Calculated properties

formula & space group & case & theory & result & experiment \\
\hline
GaAs (gallium(III) arsenide) & No. 166 & - & HSE06@PBE & calculated smallest valence-to-conduction band gap at the same k-point 1.211 eV & GaAs (F-43m): band gap 1.43 eV (bulk) \\
WCo$_2$Al & No. 225 & ferromagnetic order & GGA-PBE & mean atomic volume 12.7 A^3/atom & - \\